Computed values

Compound	Symmetry	System	Method	Remark	Result
TiTaNbN3	P3m1, trigonal	-	PET-OMAD-S (machine-learned potential)	-	softest optical mode frequency at q = 0 (negative if unstable) 113.9 cm-1
Ir3Ni5Ge2Si6	Pm, monoclinic	+2% biaxial strain in the (001) plane, other dimensions held	PET-OMat-S (machine-learned potential)	-	ΔE vs. the undeformed cell 12.71 meV/atom; average in-plane stress (σ_xx + σ_yy)/2 (tensile > 0) 7.143 GPa
FeMn2CSn	P4/mmm, tetragonal	at 8 GPa	r2SCAN	doubtful	average volume per atom 12 Å³ per atom
ordered Sc0.5In0.25Al0.25N	Pmmm, orthorhombic	-	PBE	-	hole effective mass (harmonic mean over directions) 0.345 m₀
InAlO3	Cm	-1.5% uniaxial strain along [001]	PBE	-	ΔE vs. the undeformed cell 1.269 meV/atom; uniaxial stress σ (positive in tension) -2.266 GPa
L12 MnPt3	-	-	r2SCAN	-	bulk modulus B_0 229 GPa
TiSi3O8	Cmmm, orthorhombic	-	PET-OMAD-S (machine-learned potential)	-	average volume per atom 8 Å³ per atom
Ge3SiO8	Imm2	-	WC	doubtful: it includes the strain energy of another functional's geometry	E_f -2.0 eV/atom
CrCl3	-	sheet, +1% biaxial strain in its plane	LDA	-	E_vac − E_VBM 6.5 eV
ordered Ba0.5Sr0.5RuO3	P4/mmm, tetragonal	-	SevenNet-0 (machine-learned potential)	without LO-TO splitting	top zone-centre optical mode 548 cm-1
Ga2NSb	Cm, monoclinic	-	r2SCAN	doubtful: it includes the strain energy of another functional's geometry	E_f 0.0 eV/atom
Li3AgO3	P42/mnm, tetragonal	-	SevenNet-0 (machine-learned potential)	-	polycrystalline shear modulus in the Voigt-Reuss-Hill approximation 30.93 GPa; E_Hill 80.23 GPa; elastic tensor component C11 114.3 GPa; elastic tensor component C12 43.93 GPa; elastic tensor component C13 46.17 GPa; elastic tensor component C33 93.93 GPa
KScTi2O6	Amm2, orthorhombic	-	PBEsol	-	computed minimum vertical band gap 3.106 eV
antiperovskite Mn3GaC	Pm-3m	-	PW91	-	computed bandgap energy 0.0 eV
Sn2CO6	C222, orthorhombic	-	PBE	-	computed minimum vertical band gap 1.691 eV
CoPtNi2	Pmmm	-	SevenNet-0 (machine-learned potential)	without LO-TO splitting	top zone-centre optical mode 261 cm-1